Calculated properties

BaRh2Si2 (barium rhodium silicide) (space group P2_1/c, no. 14), (100) face, Si-terminated, with Rh beneath; r2SCAN; surface energy γ 1.26 J m⁻²
Tb-Dy-Tm-Th compound Tb6Dy3Tm2Th (space group C2/m, no. 12); r2SCAN; NN Tb–Tb separation 3.53 angstrom; dNN(Tb–Th) 3.53 angstrom; NN Dy–Dy separation 3.54 angstrom; dNN(Tb–Tm) 3.54 angstrom